First-principles data

[LDA] Ni₂NH in P-4m2, tetragonal: atomic volume = 7.8 Å3/atom
[LDA] Fe₂Ni in P-3m1, trigonal (remark: doubtful): atomic volume = 9.8 Å3/atom
[WC] Pt₃PdSi₄ in Pm, monoclinic, +1.2% shear deformation between [001] and [100]: N(E) within ~0.2 eV of EF = 0.232 states/eV per atom
[MACE-MPA-0 (machine-learned potential)] Sr₂HfZrO₆ in Pmm2, orthorhombic: bulk elastic modulus = 142 GPa